First-principles data

We ran PBEsol on Rb$_{2}$Zr$_{2}$O$_{5}$ (P4/mmm, No. 123) and found that its formation energy is -2.78 eV atom⁻¹.